With LDA, we obtain for Al2AsSb (P-4m2, #115) an electron band mass of 0.12 m₀.